Simulation summary

SevenNet-l3i5 (machine-learned potential) predicts that hexagonal-diamond Ge [P63/mmc, hexagonal] has a Hill-averaged shear modulus GH of 26.01 GPa, an aggregate Young's modulus Y (VRH) of 67.56 GPa and a total energy with respect to the diamond structure of 11.57 meV per atom. When Ge (Fd-3m) is measured, the shear modulus is 55 GPa (polycrystal, 298 K) and the Young's modulus is 132 GPa.